| Compound | Symmetry | System | Theory | Remark | Result |
|---|---|---|---|---|---|
| tetragonal Hf2ZrTiO8 | P-4m2 | at 3 GPa | PET-MAD-S 1.6 (machine-learned potential) | - | mean atomic volume 10.7 A^3/atom |
| orthorhombic CaMgHfGe2 | Cmmm | - | DFT (PBEsol) | - | density of electronic states g(E) within roughly 0.2 eV on either side of the Fermi level 0.289 states/eV per atom; G_H 57.78 GPa; Young's modulus E in the Hill approximation 139.5 GPa |
| monoclinic In4AuAlAs5P | Cm | - | DFT (PBE) | - | heat of formation -0.16 eV per atom |
| trigonal Ga3AlAs4 | P3m1 | -0.75% uniaxial strain along [0001] | MACE-MPA-0+D3(BJ) (machine-learned potential) | without LO-TO splitting | maximum zone-center phonon frequency (no LO-TO splitting) 349 cm-1 |
| NbMoS2Se2 | - | sheet | DFT-LDA | - | density of electronic states g(E) within roughly 0.2 eV on either side of the Fermi level 0.680 states/eV per atom |
| W2MoN3 | P-6m2 | - | DFT (PBE) | - | frequency of the lowest Γ-point optical mode (negative values denote imaginary frequencies) 80.38 cm-1 |
| Ni2Pt2GeSi3 | Pm | at 7.5 GPa | DFT (PBEsol) | - | a 5.790 Å; length of lattice vector b 3.461 Å; cell length c 10.57 Å; calculated density 10.42 g/cc; average nearest-neighbor distance ⟨d_NN⟩ 2.330 Å; minimum first-shell distance around Ni 2.244 Å |
| Mg3Zn3S5Se | P3m1 | -2.25% uniaxial strain along [11-20], other dimensions held | DFT (PBE) | - | direction-averaged hole mass m_h (harmonic mean) 0.443 m_e; energy relative to the unstrained structure 3.624 meV/atom; uniaxial stress (+ tensile, − compressive) -2.247 GPa |
| monoclinic NbPtS2Se2 | C2/m | on the lattice of VPtS2Se2 | rVV10 | - | average nearest-neighbor distance ⟨d_NN⟩ 2.506 Å; average distance from the Nb site to its 6 nearest neighbors 2.563 Å |
| tetragonal PtNi3Al4 | P4/mmm | +5.4% shear strain between [001] and [110] | TPSS | - | density of electronic states g(E) within roughly 0.2 eV on either side of the Fermi level 0.398 states/eV per atom |
| rhombohedral InGaMgO4 | R3m | +1% uniaxial strain along [0001] | DFT (PBEsol) | doubtful | direction-averaged hole mass m_h (harmonic mean) 2.857 m_e |
| TaNb4N5 | Cm | -3% uniaxial strain along [001] | DFT (r2SCAN) | - | largest N–ligand distance in the first coordination shell 2.252 Å; average Poisson strain 0.694 % |
| TiNbNO3 | P21 | - | MACE-MPA-0 (machine-learned potential) | - | frequency of the lowest Γ-point optical mode (negative values denote imaginary frequencies) 107.4 cm-1 |
| CoNiSn2 | Pnnm | - | DFT-LDA | - | density of electronic states g(E) within roughly 0.2 eV on either side of the Fermi level 0.585 states/eV per atom |
| orthorhombic HfZr2VO8 | Amm2 | - | hybrid DFT (HSE06) | - | theoretical electronic band gap 2.29 eV |
| rhombohedral Na2SnWO6 | R-3 | +0.75% biaxial strain in the (0001) plane | DFT (PBEsol) | - | a 5.531 Å; cell length c 13.46 Å; calculated density 6.210 g/cc; average nearest-neighbor distance ⟨d_NN⟩ 2.027 Å; minimum first-shell distance around Na 2.383 Å; largest Na–ligand distance in the first coordination shell 2.383 Å |
| orthorhombic Ga3Al3NAs5 | Pmm2 | -1.6% biaxial strain in the (001) plane | DFT (PBE) | - | a 3.870 Å; length of lattice vector b 3.870 Å; cell length c 16.77 Å; calculated density 4.488 g/cc; average nearest-neighbor distance ⟨d_NN⟩ 2.367 Å; minimum first-shell distance around Ga 2.154 Å |
| hexagonal MoC2 | P6_3/mmc | - | DFT (r2SCAN) | - | mean atomic volume 9.0 A^3/atom |
| MgZn3O4 | I-42m | +1.5% biaxial strain in the (001) plane | DFT (PBEsol) | - | (001) out-of-plane strain -2.411 % |
| Na2La2Si3O10 | I4/mmm | - | r2SCAN+D3(BJ) | - | direction-averaged hole mass m_h (harmonic mean) 1.282 m_e |
| orthorhombic VHf2NbC4 | Pmmm | - | TPSS | - | density of electronic states g(E) within roughly 0.2 eV on either side of the Fermi level 0.399 states/eV per atom |
| hexagonal close-packed ruthenium metal | - | +2.25% shear strain between [0001] and [1-100] | RPBE | - | density of electronic states g(E) within roughly 0.2 eV on either side of the Fermi level 0.849 states/eV per atom; ⟨v_F⟩ 6.539 10⁵ m/s; energy relative to the unstrained structure 3.866 meV/atom; τ 3.960 GPa |
| cubic Hg4SeTe3 | P-43m | -2.4% uniaxial strain along [111] | Stillinger-Weber (force field) | - | frequency of the lowest Γ-point optical mode (negative values denote imaginary frequencies) 52.76 cm-1 |
| monoclinic Na4AuBiS4 | C2/m | - | DFT (PBEsol) | - | heat of formation -0.65 eV per atom |